Calculated properties

Within r²SCAN+rVV10, La4AuO4I3 (space group Amm2) is found to have a mean Bader charge on lanthanum atoms of 2.05 e, a mean Bader charge on gold atoms of -0.72 e, a mean Bader charge on oxygen atoms of -1.35 e and a mean Bader charge on iodine atoms of -0.69 e.

Within DFT (r2SCAN), Mn4NiIrAl2 (space group P-4m2) is found to have a mean Bader charge on manganese atoms of 0.26 e, a mean Bader charge on nickel atoms of -1.26 e, a mean Bader charge on iridium atoms of -2.80 e and a mean Bader charge on aluminum atoms of 1.50 e.

NaIrCl4 (space group C2/m) was studied in r²SCAN+rVV10, where its mean Bader charge on sodium atoms equals 0.87 e, its mean Bader charge on iridium atoms equals 1.03 e and its mean Bader charge on chlorine atoms equals -0.48 e.

Y4Fe4Al (space group C2/m) was studied in DFT (r2SCAN), where its mean Bader charge on yttrium atoms equals 1.42 e, its mean Bader charge on iron atoms equals -1.45 e and its mean Bader charge on aluminum atoms equals 0.13 e.